First-principles data

* BiScSeTe₂ in R-3m: DFT-LDA reciprocal of the direction-averaged inverse hole effective mass 0.299 m₀
* Sc4Zn3Mg in R-3m: HSE06 hybrid DFT (remark: doubtful: it includes the strain energy of another functional's geometry) formation energy -0.31 eV atom⁻¹
* MgCu₂SiSe₄ in I-42m: BEEF-vdW calculated direct band gap 0.724 eV
* Mg4S2SeTe in C2/m: DFT-LDA calculated band gap 0.57 eV
* MgZnO₂ in P4/nmm, biaxially strained by -1% in the (001) plane: r2SCAN meta-GGA V/N 9.4 Å3/atom
* NaH2N in Cm: HSE06 hybrid DFT calculated band gap 3.34 eV
* LaLuCo₂Si₂ in Imma, +2.4% strain along [100], no Poisson relaxation: r2SCAN meta-GGA (remark: without LO-TO splitting) highest-frequency Γ mode without LO–TO splitting 391 cm-1
* SnGeSeTe in Pmc2₁: rVV10 average electron effective mass 0.25 m₀
* GaAl₃As₃Sb in P3m1, biaxially strained by +2.4% in the (0001) plane: DFT (PBEsol) lowest ω_opt(Γ) (< 0 if imaginary) 43.27 cm-1
* ScHfSbO₆ in P312: SevenNet-0+D3(BJ) (machine-learned potential) K0 152 GPa
* Ag₂CuAl₉ in P-3m1: HSE06 hybrid DFT (remark: without LO-TO splitting) highest-frequency Γ mode without LO–TO splitting 317 cm-1
* C2N2 in Pbca, at 2 GPa: HSE06+D3 V/N 14.5 Å3/atom
* In₂AlN₃ in P-3m1, -2.4% (0001) biaxial strain, out-of-plane dimension fixed: HSE06 hybrid DFT calculated band gap 2.60 eV
* CaCuF6 in R-3: r2SCAN meta-GGA V/N 12.9 Å3/atom
* Ba₃PtO₄ in I4/mmm, biaxially strained by -0.5% in the (001) plane: DD-r2SCANH calculated band gap 3.56 eV
* GeSi₃ in P-6m2, biaxially strained by -1% in the (0001) plane: DFT (PBEsol) strain energy 2.830 meV per atom, mean in-plane normal stress in the tension-positive convention -2.231 GPa
* Zn₄SSe₃ in P3m1: r2SCAN meta-GGA low-frequency dielectric constant 9.1
* NS in P2₁/c: r2SCAN+D3(BJ) (remark: without LO-TO splitting) highest-frequency Γ mode without LO–TO splitting 957 cm-1
* Nb₃CuAu₂Zn₆ in Cmmm: r2SCAN meta-GGA crystallographic density Dx 10.22 g/cc, average nearest-neighbour interatomic distance 2.700 Å, a-axis lattice constant 3.997 Å, lattice constant b 12.13 Å, unit-cell edge length c 7.559 Å, mean interatomic distance between copper and its 12 nearest neighbouring atoms 2.715 Å
* Zr4GeC2P in P-6m2: HSE06 hybrid DFT mean density of states in a window of roughly ±0.2 eV centred on EF 0.270 states/eV per atom
* BeZn₂Te₃ in P3m1: r2SCAN meta-GGA V/N 26.6 Å3/atom
* MgGa₂Se₂Te₂ in C2: DFT (PBEsol) average high-frequency dielectric constant 8.161, static refractive index n(0) averaged over directions 2.857
* HgCd₃STe₃ in P3m1: MACE-MPA-0 (machine-learned potential) formation energy -0.42 eV atom⁻¹
* CdZn5Se2Te4 in P3m1: DFT (PBEsol) reciprocal of the direction-averaged inverse hole effective mass 0.203 m₀, G_VRH 22.19 GPa, Young's modulus (Voigt–Reuss–Hill average) 58.28 GPa, elastic stiffness constant C11 82.96 GPa, elastic stiffness constant C12 39.23 GPa